Calculated properties

| Compound | System | Method | Remark | Result |
|---|---|---|---|---|
| GaN | In_Ga-B_Ga complex, charge 0, C1 symmetry, local vibrational mode: the highest of 7 found about its light atoms | r2SCAN meta-GGA | the defect has a further local mode, which wasn't calculated; may lie within the host's longitudinal optical band | ¹¹B→¹⁰B isotope shift of the harmonic frequency for the defect's B atom 19.9 cm-1 |
| Si | Cr_i-Au_Si complex, charge 0, spin 3/2, about C3v symmetry, nucleus: Si with 4 Si at 2.32 to 2.42 Å and 1 Cr at 2.51 Å, 2.51 Å from the atom with the most spin, mean of 3 alike | HSE06 hybrid DFT | may be spin-contaminated; sensitive to the k-mesh; the isotropic part lacks core polarization | ²⁹Si isotropic hyperfine coupling constant 9.58 MHz; axial spin-dipolar term b of the ²⁹Si A-tensor (A∥ = a_iso + 2b) 1.39 MHz |